Calculated properties

CGe6Si6Zr (R3m)
functional: GGA-PBEsol
computed VBM–CBM gap: 0.00 eV

NiSi (Pmmn)
functional: r2SCAN+rVV10
reflectance at 589 nm: 51.77 %
refractive index at 589 nm: 3.346
k at 589 nm: 2.977
refractive index at 193 nm: 1.903
k at 193 nm: 2.673
measured: NiSi (Pnma): refractive index 2.039 (at 400 nm, polycrystalline film)

C2N2Te (Cmce), under an applied pressure of 4.5 GPa
functional: HSE06+D3
mean atomic volume: 17.8 Å^3/atom

MgPb3SnTe5 (R3m), -1% uniaxial strain parallel to [11-20]
functional: GGA-PBEsol
CBM effective mass: 0.18 mₑ

CoCu4Sn7 (Cmm2)
functional: MACE-MPA-0 (machine-learned potential)
remark: without LO-TO splitting
maximum zone-center phonon frequency (no LO-TO splitting): 183 cm-1

Ag2Al3Ni (P3m1)
functional: r2SCAN meta-GGA
crystallographic density Dx: 6.472 g/cm3
mean NN distance: 2.643 Å
unit-cell parameter a: 2.853 Å
unit cell dimension c: 12.93 Å
first-shell ⟨d⟩ at the Al site: 2.776 Å

CaF6Ni (R-3), +1.2% isotropic strain within the (11-20) plane
functional: r2SCAN meta-GGA
computed VBM–CBM gap: 2.17 eV

Se2Zr (R-3m)
functional: rev-vdW-DF2
Voigt–Reuss–Hill shear modulus: 14.88 GPa
Hill Young's modulus EH: 38.52 GPa
C11: 103.7 GPa
C12: 21.87 GPa
C13: 9.17 GPa
C33: 34.65 GPa

C3HfNbW (P3m1)
functional: MS2
DOS near EF (about ±0.2 eV): 0.340 states/eV per atom

NTa (P-62m), +1% uniaxial strain parallel to [1-100]
functional: GGA-PBEsol
strain-induced change in total energy: 1.506 meV per atom
axial stress under uniaxial loading (tensile positive): 4.413 GPa

As6Ba3HfZr2 (C2/m)
functional: GGA-PBEsol
θD from elastic constants: 274.1 K

cubic perovskite AlLaO3
functional: RS-DDH
computed Eg (direct): 5.429 eV
measured: AlLaO3 (perovskite, R-3c): band gap 5.6 eV